First-principles data

At the hybrid DFT (HSE06) level, BiSbTi4O11 in Cm shows an average distance between Bi and its 5 nearest neighbours of 2.342 Å and an average distance between Sb and its 5 nearest neighbours of 2.282 Å.